DFT results

Q: What does r2SCAN meta-GGA give for the (100) surface of Cs2SnBrCl5 (space group I4mm) (7.4 Å film)?
A: The electron affinity is 4.27 eV.

Task: estimate the GGA-PBEsol result for the (110) surface of HfZrO4 (space group I41/a) (5.4 Å film).
Answer: electron affinity 2.39 eV

Q: What does rev-vdW-DF2 give for a sheet of B2CSe (space group R3m) (3 layers)?
A: The electron affinity is 3.84 eV.

Q: What does BLYP give for a Ta2O5(010) slab (space group Cmmm) (6.6 Å thin film)?
A: The electron affinity is 3.40 eV.
Experiment gives Ta2O5 (phase not stated) an electron affinity of 3.3 eV.

Task: estimate the GGA-PBEsol result for a two-dimensional (2D) nanosheet of CdCl2.
Answer: electron affinity 3.96 eV

Q: What does HSE06 hybrid DFT give for the (100) surface of Al5As2Sb3 (space group I-4m2) (8.5 Å film)?
A: The electron affinity is 3.99 eV.

Q: What does optB88-vdW give for a GeSi3(110) slab (space group Pmma) (4.1 Å thick hydrogen-passivated film)?
A: The electron affinity is 3.25 eV.

Q: What does PW91 give for an In2PSb(11-20) slab (space group P3m1) (6.6 Å thin film)?
A: The electron affinity is 4.24 eV.